{"formula": "h-BN", "sg": "P6_3/mmc", "case": "nitrogen–nitrogen complex (NB–NB), at the measured lattice, charge -1, spin 1/2, about C1 symmetry, nucleus: B with 3 N at 1.45 to 1.48 Å, 2.49 Å from the atom with the most spin", "xc": "r²SCAN on HSE06 geometries", "remark": "a lower, rearranged state exists", "quadrupole coupling eQVzz/h of ¹¹B [MHz]": 3.35, "net spin on the atom (in its Voronoi cell) [electrons]": 0.040}